{"compound": "CsInS2", "space_group": "I-4m2, no. 119", "method": "r²SCAN", "density [g/cm³]": 4.368, "mean distance to the nearest neighbour [Å]": 2.770, "lattice constant a [Å]": 3.990, "lattice constant c [Å]": 14.90, "mean distance from the Cs site to its 8 nearest neighbours [Å]": 3.592}
{"compound": "LaLu2Y3Bi6", "space_group": "C2/m, no. 12", "method": "r²SCAN", "density [g/cm³]": 8.713, "mean distance to the nearest neighbour [Å]": 3.137, "lattice constant a [Å]": 7.764, "lattice constant b [Å]": 13.46, "lattice constant c [Å]": 7.777, "β of the conventional cell [°]": 109.5}